A K substitutional on Zn in wurtzite ZnO (net spin 1 μB at charge 0 and 0 μB at charge -1) was studied in DFT-HSE06 (remark: from an extrapolated curve; such values missed their lab check), where its relaxation energy (charge 0, from the geometry of charge -1) equals 0.61 eV and its Huang Rhys factor (charge 0, from the geometry of charge -1) equals 23.
Within DFT-r2SCAN, 4H-SiC (P63mc) with N on 1.56% of the C sites (7.6×10²⁰ cm⁻³) (periodic array of neutral dopants, site beside 4 Si (quasi-cubic), at the undoped r2SCAN lattice, site symmetry 3m, no spin-orbit coupling) (remark: not checked against measurements; another form is close in energy, and other methods may prefer it) is found to have a number of free electrons per dopant of 1.